{"formula": "ordered ZnTe0.4S0.2Se0.4", "sg": "No. 1", "case": "61% unlike-species pairs, P1 ordering", "xc": "HSE06", "E − E(P1 order, 67% unlike pairs) [meV/atom]": 0.073}
{"formula": "ordered Cu5Al0.5In0.5", "sg": "No. 189", "case": "(0001) plane strained biaxially by +1%", "xc": "PET-OMat-S (machine-learned potential)", "mean atomic volume [Å³ per atom]": 13}
{"formula": "ordered Ba0.2Ca0.8Te0.6Se0.4", "sg": "No. 8", "case": "(010) plane strained biaxially by -1.2%", "xc": "PBEsol", "remark": "doubtful", "average electron effective mass [m₀]": 0.36}
{"formula": "ordered In0.375Ga0.5Al0.125As", "sg": "No. 6", "xc": "GW (G0W0@r²SCAN)", "calculated electronic band gap [eV]": 0.8}
{"formula": "Ga7N2P5", "sg": "No. 119", "xc": "r2SCAN", "calculated direct band gap [eV]": 0.768}
{"formula": "K4InBrCl4", "sg": "No. 8", "case": "+2.4% biaxial strain parallel to (001), zero out-of-plane strain", "xc": "SOGGA", "hole effective mass (harmonic mean over directions) [m₀]": 1.052}
{"formula": "Cr3Co4", "sg": "I4/mmm", "xc": "optPBE-vdW", "remark": "doubtful: it includes the strain energy of another functional's geometry", "E_f [eV per atom]": 0.2}
{"formula": "BaIrPb", "sg": "P4/nmm", "xc": "HSE06", "calculated electronic band gap [eV]": 0.0}
{"formula": "CuAu-I-type PtMn", "case": "(100) plane strained biaxially by +2%", "xc": "AM05", "net magnetic moment μ [Bohr magnetons per atom]": 0.0}
{"formula": "BiAlB2O6", "sg": "C2", "xc": "SevenNet-l3i5 (machine-learned potential)", "remark": "doubtful: it relaxed to a cell whose proportions differ from the given one's by over 8%", "mean atomic volume [Å³ per atom]": 15}
{"formula": "HfScIr2", "sg": "No. 131", "case": "+2.4% uniaxial deformation along [100]", "xc": "CHGNet 0.3.0 (machine-learned potential)", "E(ε) − E(0) [meV/atom]": 0.362, "applied uniaxial stress (σ > 0 for tension) [GPa]": 0.283}
{"formula": "AmS2 (americium disulfide)", "sg": "No. 11", "xc": "r2SCAN", "remark": "not the ground state", "electronic density of states near the Fermi level (within about 0.4 eV) [states/eV per atom]": 0.996, "max. atomic spin moment ms [μ_B]": 5.931}
{"formula": "La4CoBiSb", "sg": "No. 38", "case": "+3% uniaxial deformation along [100]", "xc": "HSE06", "calculated electronic band gap [eV]": 0.0}
{"formula": "Ag2As2S7", "sg": "No. 12", "xc": "r2SCAN", "mean atomic volume [Å³ per atom]": 24}
{"formula": "brownmillerite dicalcium aluminate", "case": "at p = 8 GPa", "xc": "r2SCAN", "average electron effective mass [m₀]": 0.52}
{"formula": "CaPtP6", "sg": "No. 12", "xc": "r2SCAN", "mean atomic volume [Å³ per atom]": 21}